Computed values

We ran r2SCAN on r2SCAN+rVV10 geometries on an O atom (in C4H10GaO3; bonded to 2 O; accepting an H bond from O) of the adsorbed product of the step O-GaEt2* + O3 → O-GaEt(CH2CH2-OOOH)* (earlier: GaEt3 binds at O-H and loses Et as C2H6) on hydroxylated (010) surface of β-Ga2O3 with OH densities of 5.8 nm⁻² (terminal) and 5.8 nm⁻² (bridging) (coverage 0.73 per nm²) (remark: the product may have lower forms) and found that its Bader charge on O in the ground state is -0.09 e.
When oxygen-vacancy–hydrogen complex near the interface of an amorphous Al2O3 film on amorphous SiO2 (2.6 Å into the amorphous Al2O3 from interface 1) is calculated with DFT-HSE06 (remark: one site in one model; includes a wider rearrangement of the stack; a lower structure may be missing; the passivant doesn't stay bonded at the defect; its depth differs with its charge; not checked against measurements), the energy required to remove the H atom to a free atom, with the Fermi level at the VBM of amorphous Al2O3 is 4.86 eV and the energy released on binding a free H atom, with the Fermi level at mid-gap of amorphous Al2O3 is 2.14 eV.
When a Ga atom (neighbours O at 1.83, 1.86, 1.87 and 1.90 Å; nearest metal In at 3.12 Å; 5.82 Å from the defect) at an O vacancy holding one H (charge 0; as H on metal; the missing O was bonded to 1 In and 2 Ga; nearest metals Ga at 1.8 Å, In at 2.1 Å, Ga at 2.8 Å, In at 3.5 Å and Ga at 3.7 Å) in a-InGaO (In:Ga = 1:1) is calculated with LAK on r2SCAN geometries (remark: a learned potential made the glass; it may ionize in a larger cell; this form is never the stable one in HSE06), the site-projected s spin magnetisation (PAW sphere) is 0.005 electrons, the spin-up minus spin-down p occupancy of the atom's PAW sphere is 0.003 electrons and the d-orbital spin population in the atom's PAW sphere is 0.000 electrons.
When an In atom (bonded to 6 O at 2.12 to 2.37 Å) in a-InZnO (In:Zn = 1:2) (defect-free, quenched sample 3) is calculated with r2SCAN with semicore states (remark: such values missed their lab check, which had only other elements; a learned potential made the glass), the ¹¹⁵In quadrupolar coupling constant C_Q is 200 MHz.
When the aqueous cleavage of the Si-Si bond of SiF3-SiH3 (a cluster model of silicon) by OH⁻ with N(CH3)4⁺ (3 further explicit waters, etchant at 1 mol/L, its parts already together, an alternative to the lowest path found, associative path) is calculated with r2SCAN-D4/SMD//B3LYP-D4 (remark: this method missed its lab check; rough, as a constrained structure stands in for a saddle), the ΔG‡(25 °C, largest rise from reactants or any earlier minimum) is 72.2 kJ mol⁻¹.
We ran DFT-r2SCAN on cleavage through a sheet of Se on Mo sites in the (100) plane of Mo (Im-3m) (2.52 Se per nm² or 1 per 4 primitive cells of the plane, neutral cell, cut between atomic planes 1.58 Å apart, with Se on the relaxed surface after cleaving) (remark: r2SCAN probably overstates the clean faces' magnetism) and found that its net Bader charge of selenium is -0.81 e, its shortest Se-Mo interatomic distance is 2.715 Å and its height h_Se above the highest host surface atom is 0.17 Å.
When an individual aluminum adatom on the surface of monolayer 1T-HfSe2 is calculated with HSE06//r2SCAN+rVV10 (remark: the same calculation in r2SCAN+rVV10 missed its lab check on barriers; the program warned about an electronic state; may depend on the cell and k-mesh), the lowest hopping diffusion barrier is 0.165 eV.
We ran harmonic transition-state theory on RPBE//rev-vdW-DF2 on the reaction Ir(hfac)(CO)2* → Ir(hfac)(CO)* + CO* on Ir(111) precovered with 5.6 NH per nm² (1.61 nm² cell, hfac: hexafluoroacetylacetonate) (remark: the layer rearranges into a lower form than its reference; the layer has a lower arrangement that the search missed; the barrier may be too high, as the path starts above the reactants' lowest state; counts from the reactant's rearranged layer; the top may be too high, as its layer is in a higher form than the reactant's; the search may have missed a lower arrangement of the layer; may be too fast, as any rise to the separated fragments isn't counted) and found that its log10 of the forward rate constant in s⁻¹ at 200 °C is 4.9, its log10 of the forward rate constant in s⁻¹ at 300 °C is 6.3 and its log10 of the forward rate constant in s⁻¹ at 400 °C is 7.4.
We ran r2SCAN with HSE06 band edges on a platinum substitutional on indium (Pt_In) in cubic ordered In0.25Al0.75As (P-43m) (an ordered alloy) and found that its ZPL for capture of a valence-band hole (initial charge state -1) is 1.19 eV, its relaxation energy for hole capture in charge state -1 is 0.21 eV, its ⟨ħω⟩ (h⁺ capture, initial q = -1) is 25 meV, its lower limit of the Huang-Rhys parameter for hole capture at q = -1 is 8.4, its classical barrier for nonradiative hole capture in charge state -1 is 1.15 eV and its emission FWHM at 300 K for hole capture in charge state -1 is 0.25 eV.
When the carbon-tin pair (C_i–Sn_C) in diamond (C) (charge -2, Cs symmetry) is calculated with HSE06 at r2SCAN's lattice (remark: the defect has a further local mode, which wasn't calculated), the mean C–C distance (defect C to 2 neighbours) is 1.348 Å.
We ran r2SCAN on HSE06 geometries on the tantalum-strontium pair (Ta_Zr–Sr_Zr) in monoclinic ZrO2 (charge 0, spin 1/2, about C1 symmetry, nucleus: Zr with 7 O at 2.03 to 2.47 Å, 2.04 Å from the atom with the most spin) (remark: this charge is never the stable one; the isotropic part lacks core polarization; in a test radical the isotropic part was over 25% off the all-electron value) and found that its axial hyperfine parameter b of ⁹¹Zr (defined by A∥ = a + 2b) is 0.70 MHz.
When O substituting for Si at the (0001) single Shockley-type stacking fault, (3,1) in Zhdanov notation, in hexagonal SiC (P63mc) (4H polytype, Zhdanov numbers counted towards the Si face, charge 0, relative to its hexagonal site in the bulk) is calculated with r2SCAN (VASP) (remark: not checked against measurements), the site energy at 0.9 Å from the fault center toward the anion face (cubic stacking) is 0.012 eV, the E_site at d = 1.6 Å from the fault center (cation-face side, hexagonal layer) is -0.008 eV, the site energy at 3.5 Å from the fault center toward the anion face (cubic stacking) is 0.018 eV, the E_site at d = 4.1 Å from the fault center (cation-face side, hexagonal layer) is -0.013 eV and the site energy at 13.5 Å from the fault center toward the anion face (cubic stacking) is 0.032 eV.
When the vacancy-hydrogen pair (V_Ti–H_i) in tetragonal Al3Ti (I4/mmm) (D022 structure) is calculated with PBEsol + defect scattering theory (remark: not checked against measurements), the average residual resistivity per at.% over crystal directions, dilute limit is 39.8 μΩ cm per at.%.
We ran r2SCAN molecular dynamics on the recoil ejection of HfCl4 from the surface of reconstructed bare monoclinic HfO2(001) with O then replaced by 2 Cl at 5.7 per nm² (kick along the outward normal to the group HfCl4 as a whole with ligands that it shared with its neighbours, which has 2 Hf-O and 3 Cl-Hf bonds to the surface and whose Hf lies 2.26 Å below the highest atom, 1.06 nm² cell at 0 K) (remark: not checked against measurements) and found that its estimated final outward KE of escaped HfCl4 following a recoil of 7.082 eV is 0.19 eV, its estimated final outward KE of escaped HfCl4 following a recoil of 7.471 eV is 0.64 eV and its estimated final outward KE of escaped HfCl4 following a recoil of 12.34 eV is 5.12 eV.
We ran PBEsol on HSE06 geometries on the hydrogen-tungsten pair (H_i–W_Hf) in ordered Hf0.5Zr0.5O2 (Pc) (polar orthorhombic phase, Hf and Zr in alternate (001) planes, charge +1, spin 1, about C1 symmetry, nucleus: W with 7 O at 2.03 to 2.21 Å and 1 H at 2.41 Å, part of the defect and with the most spin) and found that its Voronoi spin population of the atom is 1.389 electrons.
When the 48 Ga atoms in amorphous In-Ga-Zn oxide (In:Ga:Zn = 1:4:1) (defect-free, quenched sample 7) is calculated with DFT-r2SCAN (remark: not checked against measurements; a learned potential made the glass), the initial-state contribution to the gallium 1s binding-energy shift, averaged over the 27 atoms bonded to 4 O and referenced to the average of all gallium atoms is 0.05 eV, the initial-state contribution to the gallium 1s binding-energy shift, averaged over the 18 atoms bonded to 5 O and referenced to the average of all gallium atoms is -0.05 eV and the initial-state contribution to the gallium 1s binding-energy shift, averaged over the 3 atoms bonded to 6 O and referenced to the average of all gallium atoms is -0.16 eV.